monoclinic B1 Mg1 Na1 O3 (C2/c, No. 15) by r2SCAN meta-GGA => heat of formation -2.6 eV per atom
LaIBr (P63mc) by r2SCAN+rVV10 => heat of formation -1.9 eV per atom
monoclinic Gd1 Ge1 Na1 O6 Ti1 (Pc, No. 7) by r2SCANh => heat of formation -2.8 eV per atom
PbSb2F12 (Pa-3) by r2SCAN meta-GGA => heat of formation -2.5 eV per atom